Crystal & Symmetry & System & Method & Remark & Result \\
\hline
4H-SiC & P63mc & F on C's site next to vanadium (V, which isn't a vacancy) on Si's site, 4H polytype, charge -1, spin 3/2, on the hexagonal site of Si and the quasi-cubic site of C, about Cs symmetry, nucleus: Si with 3 C at 1.86 to 1.93 Å, 2.77 Å from the atom with the most spin, mean of 2 alike & r²SCAN on HSE06 geometries & - & spin density integrated over the atom's Voronoi cell 0.139 electrons \\
monoclinic hafnium dioxide & P2_1/c, No. 14 & Ag substitutional on Hf, charge 0, spin 1/2, about C1 symmetry, nucleus: Hf with 7 O at 2.04 to 2.26 Å, 2.1 Å from the atom with the most spin & PBEsol on HSE06 geometries & - & spin density integrated over the atom's Voronoi cell -0.006 electrons \\
α-aluminium oxide & R-3c, No. 167 & vanadium substitutional on Al, charge +1, spin 1/2, about C1 symmetry, nucleus: V with 6 O at 1.80 to 2.00 Å, part of the defect and with the most spin & HSE & - & spin density integrated over the atom's Voronoi cell 0.958 electrons; net s-electron spin within the atom's projector augmented-wave sphere 0.006 electrons; PAW-sphere p spin population of the atom 0.009 electrons; d-projected spin magnetization within the atom's PAW sphere 0.949 electrons \\
hafnon (hafnium orthosilicate) & - & O vacancy next to a Ti substitutional on Hf, charge -2, spin 1, about Cs symmetry, nucleus: Ti with 6 O at 2.21 to 2.55 Å, part of the defect and with the most spin & HSE & - & spin density integrated over the atom's Voronoi cell 1.653 electrons; net s-electron spin within the atom's projector augmented-wave sphere 0.009 electrons; PAW-sphere p spin population of the atom 0.011 electrons; d-projected spin magnetization within the atom's PAW sphere 1.490 electrons \\
w-aluminum nitride & - & N vacancy next to a Si substitutional on Al, charge -1, spin 1/2, about Cs symmetry, nucleus: Al with 3 N at 1.93 to 1.95 Å, 2.71 Å from the atom with the most spin, mean of 2 alike & r²SCAN on HSE06 geometries & - & spin density integrated over the atom's Voronoi cell 0.163 electrons \\
HZO & Pc, No. 7 & Ta substitutional on Hf next to an Al substitutional on Zr, polar orthorhombic phase, Hf and Zr in alternate (001) planes, charge -1, spin 1/2, about C1 symmetry, nucleus: Zr with 7 O at 2.05 to 2.31 Å, 3.43 Å from the atom with the most spin & HSE & - & spin density integrated over the atom's Voronoi cell 0.006 electrons; net s-electron spin within the atom's projector augmented-wave sphere 0.001 electrons; d-projected spin magnetization within the atom's PAW sphere 0.004 electrons \\
zinc blende gallium(III) phosphide & - & Te substitutional on P next to a Si substitutional on Ga, charge +1, spin 1/2, about C3v symmetry, nucleus: P with 4 Ga at 2.36 Å, 5.52 Å from the atom with the most spin, mean of 3 alike & r²SCAN on HSE06 geometries & this charge is never the stable one & spin density integrated over the atom's Voronoi cell 0.012 electrons \\
zinc-blende GaAs & F-43m & interstitial Ta, charge +1, spin 1, about C3v symmetry, nucleus: Ga with 4 As at 2.39 to 2.61 Å and 1 Ta at 2.52 Å, 2.52 Å from the atom with the most spin & DD-PBE0 on HSE06 geometries & - & spin density integrated over the atom's Voronoi cell 0.010 electrons \\
hexagonal lanthanum(III) oxide & - & interstitial H atom next to an Al substitutional on La, charge 0, spin 1/2, about C1 symmetry, nucleus: La with 7 O at 2.33 to 2.92 Å, 3.74 Å from the atom with the most spin & HSE & this charge is never the stable one; the cell is far too small for this state & spin density integrated over the atom's Voronoi cell 0.111 electrons; net s-electron spin within the atom's projector augmented-wave sphere 0.001 electrons; PAW-sphere p spin population of the atom 0.004 electrons; d-projected spin magnetization within the atom's PAW sphere 0.046 electrons; atomic f spin population ρ_f (PAW sphere) 0.008 electrons \\
wurtzite gallium(III) nitride & - & Mo substitutional on Ga, charge +2, spin 1/2, about Cs symmetry, nucleus: Mo with 4 N at 1.90 to 1.93 Å, part of the defect and with the most spin & HSE & - & spin density integrated over the atom's Voronoi cell 0.756 electrons; net s-electron spin within the atom's projector augmented-wave sphere 0.004 electrons; PAW-sphere p spin population of the atom -0.003 electrons; d-projected spin magnetization within the atom's PAW sphere 0.696 electrons \\
diamond cubic silicon & - & interstitial Ni atom next to substitutional Ga, charge 0, spin 1/2, about Cs symmetry, nucleus: Si with 1 Ni at 2.31 Å and 4 Si at 2.35 to 2.46 Å, 2.31 Å from the atom with the most spin & HSE & - & spin density integrated over the atom's Voronoi cell 0.071 electrons; net s-electron spin within the atom's projector augmented-wave sphere 0.002 electrons; PAW-sphere p spin population of the atom 0.033 electrons; d-projected spin magnetization within the atom's PAW sphere -0.002 electrons \\
monoclinic zirconium oxide & - & Y substitutional on Zr next to a F substitutional on O, charge -1, spin 1/2, on the O site with 3 Zr at a mean 2.09 Å, about C1 symmetry, nucleus: Y with 6 O at 2.16 to 2.34 Å and 1 F at 2.24 Å, part of the defect, 4.24 Å from the atom with the most spin & PBEsol on HSE06 geometries & - & spin density integrated over the atom's Voronoi cell 0.001 electrons \\
cubic Y2O3 & Ia-3 & Al on Y's site next to Si on Y's site, charge 0, spin 1/2, on the Y site with 6 O at a mean 2.28 Å and the Y site with 6 O at a mean 2.28 Å, about C1 symmetry, nucleus: Si with 4 O at 1.66 to 1.69 Å, part of the defect, 3.81 Å from the atom with the most spin & DD-PBE0 on HSE06 geometries & this charge is never the stable one & spin density integrated over the atom's Voronoi cell 0.005 electrons \\
diamond (carbon) & - & substitutional Nb, charge 0, spin 1/2, about D2d symmetry, nucleus: C with 4 C at 1.54 to 1.56 Å, 2.95 Å from the atom with the most spin, mean of 8 alike & r²SCAN on HSE06 geometries & - & spin density integrated over the atom's Voronoi cell 0.004 electrons \\